Simulation summary

With ωB97M-V/SMD//B3LYP-D4, we obtain for the second transition state in the aqueous cleavage of the In-P bond of In(OH)2(H2O)-PH2 (a cluster model of InP) by acid hydrolysis with H3O⁺ (4 further explicit waters, etchant at 1 mol/L, hydrolysis; at this point: In-P breaks) a In-P Wiberg bond order (bond to the leaving group) of 0.12, an intrinsic atomic orbital charge on the central In of 1.58 e and an intrinsic atomic orbital charge on the leaving P of 0.08 e.